Computed values

Calculations on RuO4 adsorbed on a full inhibitor layer of methanesulfonic acid (bound by MeSO3H → CH3SO3* + ½ H2; 5.6 per nm²) on bare TiN(100) surface (A = 1.78 nm² per cell) with r²SCAN+rVV10 (remark: its electronic state is in doubt; the adsorbed precursor is ionized, so this holds only at about one per cell) yield a minimum interatomic distance between Ru of the adsorbed molecule and O of the inhibitor layer of 3.32 Å, a precursor Ru height above the top non-hydrogen atom of the undisturbed layer of 3.0 Å and a q$_{Bader}$ of the adsorbed molecule of -0.41 e.